Q: What does r²SCAN+rVV10 give for the reaction O-H* + TiBr4 → O-TiBr3* + HBr on methyl-terminated amorphous SiO<sub>2</sub> with residual OH (2.8 Si-CH<sub>3</sub> and 1.4 OH per nm²), a model of SiOCH (1.45 nm² cell) (remark: one patch of a glass that a learned potential made; the slab may have a lower form)?
A: The transition-state Bader charge of the reacting O atom is -1.42 e, the transition-state Bader charge of the reacting H atom is 0.45 e, the transition-state Bader charge of the reacting Ti atom is 1.98 e and the transition-state Bader charge of the reacting Br atom is -0.48 e.